Calculated properties

Task: estimate the r²SCAN result for Ba2Cu2O3 (space group C2/m).
Answer: volume 21.1 Å³/atom